r2SCAN run on HfZr5NbN7 (space group R3m, No. 160), neutral Hf on the Zr site (HfZr) (site 4 of 5), 42-atom cell finished: average outward displacement of the defect's nearest neighbors = -0.037 Å, max. displacement of host atoms = 0.038 Å
HSE06 run on GaAl4N5 (space group Cm, No. 8), neutral Ga vacancy (VGa), 50-atom cell finished: average outward displacement of the defect's nearest neighbors = 0.164 Å, max. displacement of host atoms = 0.172 Å
r2SCAN run on TaPt6Al (space group P4/mmm, No. 123), neutral Al on the Pt site (AlPt) (next to 8 Pt and 4 Ta), 32-atom cell finished: average outward displacement of the defect's nearest neighbors = -0.021 Å, max. displacement of host atoms = 0.081 Å
r2SCAN run on Sc6IrO12 (space group R-3, No. 148), neutral Ir on the Sc site (IrSc), 38-atom cell finished: average outward displacement of the defect's nearest neighbors = -0.111 Å, max. displacement of host atoms = 0.239 Å
r2SCAN run on NiAsS (space group P213), neutral S-on-Ni antisite, 24-atom cell finished: average outward displacement of the defect's nearest neighbors = 0.185 Å, max. displacement of host atoms = 0.201 Å
r2SCAN run on K3WO3F3 (space group R3, No. 146), neutral O vacancy (VO), 30-atom cell finished: average outward displacement of the defect's nearest neighbors = 0.163 Å
r2SCAN run on Ba2RhNi (space group R3m, No. 160), neutral Ba vacancy (VBa) (site 1 of 2), 28-atom cell finished: average outward displacement of the defect's nearest neighbors = 0.015 Å, max. displacement of host atoms = 0.110 Å
r2SCAN run on ZrIrIn5 (space group P4/mmm, No. 123), neutral In vacancy (VIn) (11-fold site), 28-atom cell finished: average outward displacement of the defect's nearest neighbors = -0.085 Å, max. displacement of host atoms = 0.542 Å
r2SCAN+D3(BJ) run on β-BiI, neutral I vacancy (VI) (site 1 of 2), 24-atom cell finished: average outward displacement of the defect's nearest neighbors = -0.221 Å, max. displacement of host atoms = 0.321 Å
r2SCAN run on CoNi7Ge4 (space group Pm, No. 6), neutral Ge vacancy (VGe) (site 2 of 4), 24-atom cell finished: average outward displacement of the defect's nearest neighbors = -0.062 Å, max. displacement of host atoms = 0.534 Å
r2SCAN run on TaMo2Si6 (space group C222), neutral Mo vacancy, 36-atom cell finished: average outward displacement of the defect's nearest neighbors = -0.071 Å, max. displacement of host atoms = 0.126 Å
r2SCAN run on Ca2PdCu4Ge3 (space group P-4m2), neutral Ca vacancy, 30-atom cell finished: average outward displacement of the defect's nearest neighbors = -0.016 Å, max. displacement of host atoms = 0.073 Å
r2SCAN run on PdAg2F5 (space group P-1), neutral Ag vacancy, 32-atom cell finished: average outward displacement of the defect's nearest neighbors = 0.134 Å, max. displacement of host atoms = 0.359 Å
r2SCAN run on LaZr2Ir2 (space group I4/mmm, No. 139), neutral Zr vacancy (VZr), 25-atom cell finished: average outward displacement of the defect's nearest neighbors = 0.223 Å, max. displacement of host atoms = 0.225 Å
r2SCAN run on Sn4Ge9Si3 (space group P1, No. 1), neutral Si vacancy (VSi) (next to 3 Ge and 1 Sn), 32-atom cell finished: average outward displacement of the defect's nearest neighbors = -0.456 Å, max. displacement of host atoms = 1.952 Å
r2SCAN run on Zr10Ga3Bi3 (space group P-62m, No. 189), neutral Ga vacancy (VGa), 32-atom cell finished: average outward displacement of the defect's nearest neighbors = 0.028 Å, max. displacement of host atoms = 0.418 Å
r2SCAN+D3(BJ) run on CdZnI4 (space group P-4m2, No. 115), neutral I vacancy (VI) (next to 2 Zn), 24-atom cell finished: average outward displacement of the defect's nearest neighbors = 1.115 Å, max. displacement of host atoms = 1.116 Å
r2SCAN run on Co3Ag2Al3 (space group C2, No. 5), neutral Al on the Ag site (AlAg) (next to 2 Ag, 5 Al and 5 Co), 32-atom cell finished: average outward displacement of the defect's nearest neighbors = -0.050 Å, max. displacement of host atoms = 0.142 Å
r2SCAN run on Fe2Co3Ge (space group P-3m1), neutral Co vacancy (next to 5 Fe and 3 Ge), 36-atom cell finished: average outward displacement of the defect's nearest neighbors = -0.080 Å, max. displacement of host atoms = 0.087 Å
r2SCAN run on Sr2Ir3AgGe4 (space group C222, No. 21), neutral Ge vacancy (VGe) (site 1 of 3), 30-atom cell finished: average outward displacement of the defect's nearest neighbors = 0.056 Å, max. displacement of host atoms = 0.087 Å
r2SCAN run on Ti3AlN2 MAX phase, neutral Ti vacancy (VTi) (6-fold site), 48-atom cell finished: average outward displacement of the defect's nearest neighbors = 0.072 Å, max. displacement of host atoms = 0.101 Å
r2SCAN run on FePd9Sn2 (space group P4/mmm, No. 123), neutral Fe on the Sn site (FeSn), 24-atom cell finished: average outward displacement of the defect's nearest neighbors = -0.035 Å, max. displacement of host atoms = 0.057 Å
r2SCAN+D3(BJ) run on WMo3S7Se (space group Cm, No. 8), neutral S vacancy (VS) (site 6 of 7), 24-atom cell finished: average outward displacement of the defect's nearest neighbors = -0.034 Å, max. displacement of host atoms = 0.041 Å
HSE06 run on Mg2GeO4 (space group Pbam, No. 55), neutral Mg vacancy (VMg), 28-atom cell finished: average outward displacement of the defect's nearest neighbors = 0.097 Å, max. displacement of host atoms = 0.342 Å
r2SCAN run on Y6As5S (space group C2/m, No. 12), neutral Y vacancy (VY) (site 2 of 2), 36-atom cell finished: average outward displacement of the defect's nearest neighbors = 0.052 Å, max. displacement of host atoms = 0.145 Å
r2SCAN run on SrMgAg5 (space group I-4m2, No. 119), neutral Ag vacancy (VAg) (11-fold site), 28-atom cell finished: average outward displacement of the defect's nearest neighbors = -0.007 Å, max. displacement of host atoms = 0.218 Å
HSE06 run on InGa2P3 (space group R3), neutral In-on-Ga antisite (site 1 of 2), 24-atom cell finished: average outward displacement of the defect's nearest neighbors = 0.133 Å, max. displacement of host atoms = 0.143 Å
r2SCAN run on Pb2Cd2SnSe5 (space group C2/m), neutral Cd vacancy, 30-atom cell finished: average outward displacement of the defect's nearest neighbors = 0.144 Å, max. displacement of host atoms = 0.319 Å
r2SCAN run on TaW2Mo (space group P4mm, No. 99), neutral Ta on the W site (TaW) (8-fold site), 32-atom cell finished: average outward displacement of the defect's nearest neighbors = 0.019 Å, max. displacement of host atoms = 0.019 Å
r2SCAN run on CdZn7S6Se2 (space group P3m1), neutral Zn-on-S antisite (site 1 of 6), 48-atom cell finished: average outward displacement of the defect's nearest neighbors = 0.117 Å, max. displacement of host atoms = 0.213 Å
PBEsol run on NpS (space group Fm-3m), neutral S vacancy, 32-atom cell finished: average outward displacement of the defect's nearest neighbors = -0.078 Å, max. displacement of host atoms = 0.078 Å
r2SCAN run on ScPtPd2 (space group P4/mmm, No. 123), neutral Pt on the Pd site (PtPd), 32-atom cell finished: average outward displacement of the defect's nearest neighbors = 0.001 Å, max. displacement of host atoms = 0.016 Å